When Mo2Al8Si (space group C2/m) is calculated with r2SCAN, the real relative permittivity (n² − k²) at 633 nm is 15 and the ε2 at 633 nm is 21.

When stage-1 RbC₈ is calculated with r2SCAN, the real relative permittivity (n² − k²) at 633 nm is -1.4 and the ε2 at 633 nm is 0.58.

When YTaIr₂Al (space group I-4m2) is calculated with r2SCAN, the real relative permittivity (n² − k²) at 633 nm is 3.8 and the ε2 at 633 nm is 15.

When PdAg₄Au₃ (space group C2/m) is calculated with r2SCAN, the real relative permittivity (n² − k²) at 633 nm is -11 and the ε2 at 633 nm is 8.4.

When Fe₃Pt (space group Fm-3m) is calculated with r2SCAN, the real relative permittivity (n² − k²) at 633 nm is -11 and the ε2 at 633 nm is 17.

When Ta₂Ni (space group Fmmm) is calculated with r2SCAN, the real relative permittivity (n² − k²) at 633 nm is -9.1 and the ε2 at 633 nm is 24.

We ran r2SCAN on MgVPt₂ (space group P4/mmm) and found that its real relative permittivity (n² − k²) at 633 nm is -3.8 and its ε2 at 633 nm is 25.

We ran r2SCAN on La₂PdPtSn₄ (space group Amm2) and found that its real relative permittivity (n² − k²) at 633 nm is 1.1 and its ε2 at 633 nm is 17.

When ScPd4Au (space group Cmmm) is calculated with r2SCAN, the real relative permittivity (n² − k²) at 633 nm is 6.1 and the ε2 at 633 nm is 24.

When KCePdSe₃ (space group P2₁/m) is calculated with r²SCAN+rVV10, the real relative permittivity (n² − k²) at 633 nm is 6.5 and the ε2 at 633 nm is 5.4.

When LaAgAl₂ (space group Cmcm) is calculated with r2SCAN, the real relative permittivity (n² − k²) at 633 nm is -1.3 and the ε2 at 633 nm is 16.

When SrCaAuSi₃ (space group Fmmm) is calculated with r2SCAN, the real relative permittivity (n² − k²) at 633 nm is 15 and the ε2 at 633 nm is 13.

We ran r2SCAN on MgZr₂Pd₂Zn₂ (space group C2/m) and found that its real relative permittivity (n² − k²) at 633 nm is -5.2 and its ε2 at 633 nm is 20.

When Sr₂Ru₇B₈ (space group P4₂/m) is calculated with r2SCAN, the real relative permittivity (n² − k²) at 633 nm is 11 and the ε2 at 633 nm is 20.

We ran r2SCAN on Y₂CuIn₃ (space group P3m1) and found that its real relative permittivity (n² − k²) at 633 nm is 2.0 and its ε2 at 633 nm is 28.

When Pd9AuAl2 (space group P4/mmm) is calculated with r2SCAN, the real relative permittivity (n² − k²) at 633 nm is -9.9 and the ε2 at 633 nm is 19.